First-principles data

conversion of aqueous [Cu(H2O)6]²⁺ to [Cu(C6H4NO2)(H2O)4]⁺ with uptake of one C6H4NO2⁻ and loss of 2 H2O, ligand, in any protonation state: picolinate by PBE0-D3(BJ)/SMD//B3LYP-D4 with 12 explicit outer waters (remark: the same calculation in ωB97M-V/SMD missed its lab check; the method's mean absolute error on like measurements is 2.2 log units) => log10 of the binding constant at 25 °C 10.9